Simulation summary

Cu₂GeO₆Sn in R3, rhombohedral
functional: AM05+U
total magnetic moment per atom: 0.20 μB per atom

CrPSe₄, isolated sheet
functional: DFT-PBE
total magnetic moment per atom: 0.50 μB per atom